DFT results

Q: What does r2SCAN meta-GGA give for a neutral Ge vacancy (next to 2 Ge and 2 Si) in Sn5Ge4Si3 [Cm] (36-atom cell, from the pure elements)?
A: The formation energy is 0.31 eV.

Q: What does PET-MAD-S 1.6 (machine-learned potential) give for the (110) surface of Pb4Se3Te [P4/mmm] (6.2 Å film)?
A: The surface energy is 0.14 J/m2.

Q: What does DFT (PBEsol) give for a Mn₂Ni₄Zn₃(100) slab [C2/m] (11.2 Å film)?
A: The work function is 4.17 eV.

Task: estimate the DFT (PBEsol) result for a RuRhAlSi(110) slab [F4̄3m] (8.3 Å film).
Answer: surface energy 1.85 J/m2